GGA-PBEsol run on SmNi2Sb2 (samarium nickel antimonide) (space group P4/nmm), (100) facet, 4.4 Å thin film (remark: not the ground state) finished: nearest-neighbor distance averaged over all atoms = 2.553 Å, distance between the top and bottom atomic planes of the slab = 2.908 Å, shortest nearest-neighbor distance = 2.488 Å
DFT-LDA run on Zn4SSe2Te (space group Amm2), point defect Va_Zn^{0} (next to 2 S and 2 Se), 32-atom simulation cell, with respect to the elemental phases (remark: doubtful: it includes the strain energy of another functional's geometry) finished: formation energy = 2.7 eV
HSE03 run on Th2Pd2In (space group P4/mbm), (100) surface, 15.6 Å film finished: vacuum work function = 3.2 eV
HSE run on α-Li2O, (110) facet, 11.3 Å thin film finished: electron affinity = 1.1 eV
HSE12 run on SrSbO2Cl (space group Cmcm), (100) surface, 8.5 Å film finished: calculated band gap = 3.1 eV
M08-HX run on stannite Cu2CdSnSe4 (space group I-42m) finished: calculated E_gap (HOMO-LUMO) = 3.258 eV
rVV10 run on ZrSn2Se6 (zirconium tin selenide) (space group P-31m) (remark: doubtful: it relaxed to a cell whose proportions differ from the given one's by over 8%) finished: elastic stiffness constant C33 = 33.36 GPa, elastic stiffness constant C44 = 7.41 GPa, VRH Poisson's ratio = 0.326
GGA-PBEsol run on In3GaPSb3 (space group Cm), (010) facet, 6.6 Å thin film finished: specific surface energy = 0.5 J/m2
r²SCAN run on In2B2PAs3 (space group Cm), (010) facet, 7.5 Å thin film finished: nearest-neighbor distance averaged over all atoms = 2.166 Å, distance between the top and bottom atomic planes of the slab = 6.788 Å, shortest nearest-neighbor distance = 1.924 Å
r²SCAN run on RbCo2Se2 (rubidium cobalt selenide) (space group I4/mmm) finished: net spin moment = 0.8 μB/atom
TM run on L12 TiIr3, point defect W_Ti, 1 in every 8 substituted (remark: doubtful: it includes the strain energy of another functional's geometry) finished: substitution energy = 1.0 eV
DFT-LDA run on intermetallic LaYInGa (space group P4mm), point defect In_La^{0}, supercell size: 32 atoms finished: D(E) averaged from about 0.4 eV below to about 0.4 eV above E_F = 0.624 states/eV per atom
BEEF-vdW run on tetragonal perovskite KNbO3, point defect Ni_Nb, doped with 25% nickel finished: net spin magnetization integrated over the cell = 0.907 Bohr magnetons, maximum site-projected spin moment = 0.089 Bohr magnetons
HSE run on NbPtSi (space group Pnma), (110) surface, 6.6 Å film finished: vacuum work function = 4.4 eV
DFT-LDA run on Zr3CoGe2 (zirconium cobalt germanide) (space group Pnma), (001) facet, 5.2 Å thin film finished: vacuum work function = 4.2 eV
r²SCAN run on ScZrP2 (scandium zirconium phosphide) (space group R-3m), (11-20) facet, 9.2 Å thin film finished: specific surface energy = 1.6 J/m2